When orthorhombic Pca2₁ HfO$_{2}$ ((101) thin film under -3% biaxial strain) is calculated with r²SCAN+rVV10, the effective coordination number of Hf is 6.8, the mean bond length of Hf is 2.109 Å, the effective coordination number of O is 3.4 and the mean bond length of O is 2.108 Å.